First-principles data

## gallium- and yttrium-codoped wurtzite AlN, with 8.33% and 8.33% of cation sites occupied, respectively, stress-free, one quasi-random Al40Ga4Y4N48 cell
r²SCAN+rVV10 results
average Born effective charge of Al perpendicular to the c axis: 2.56 e
mean Z*$_{zz}$ of Al (z ∥ c): 2.70 e
average Born effective charge of Ga perpendicular to the c axis: 2.59 e
mean Z*$_{zz}$ of Ga (z ∥ c): 2.72 e
average Born effective charge of Y perpendicular to the c axis: 3.19 e
mean Z*$_{zz}$ of Y (z ∥ c): 3.29 e

## gas-phase reaction PtCl2(CO)2 + HCOOH → Pt(HCOO)Cl(CO)2 + HCl
r²SCAN-D4//ωB97X-D3(BJ) results
remark: the same calculation in ωB97M-V missed its lab check on transition metals' reaction enthalpies
ΔH$_{rxn}$ at 298 K: 19.3 kJ/mol

## low-density a-InGaZnO$_4$ (ρ = 5.53 g/cm³), Ga atom (bonded to 4 O; 3.49 Å from the defect) at an O vacancy holding one H (charge +1; as H on metal; the missing O was bonded to 1 Ga and 2 Zn; nearest metals Zn at 2.1 Å, Ga at 2.2 Å, Zn at 2.5 Å, Zn at 3.3 Å and Ga at 3.8 Å)
HSE06 on r²SCAN geometries results
remark: such values missed their lab check; a learned potential made the glass; includes a lasting rearrangement of the glass
⁷¹Ga quadrupolar coupling constant C_Q: 8.8 MHz

## bare iridium (111) facet, etch step SF6(g) → 3 F (each on 1 Ir) + SF3 (near the surface, with no covalent bond to it), where the SF3 is held as a cation (SF6 breaking its S-F bond), 1.02 nm² cell
r²SCAN+rVV10 results
remark: not checked against measurements
initial-state adsorption energy E$_{ads}$ (negative values indicate binding): -0.31 eV
reaction energy relative to the separated reactants: -1.42 eV